DFT results

| Crystal | Space group | System | Functional | Remark | E_form [eV] |
|---|---|---|---|---|---|
| SrCaMnSe3 | Cmcm, No. 63 | V_Se^0 (6-fold site), 36-atom host supercell, chemical potentials taken from the elemental phases | PBEsol | not the ground state | 4.01 |